Computed values

O impurity at the (11-21) symmetric tilt boundary with [1-100] tilt axis in hexagonal close-packed Ru, solute replacing Ru at 2.6 Å from the GB plane, coverage of 1 atom per 0.84 nm² by r2SCAN (remark: this method missed its lab check) → segregation energy relative to an interstitial site in bulk Ru (negative = favorable segregation) -0.22 eV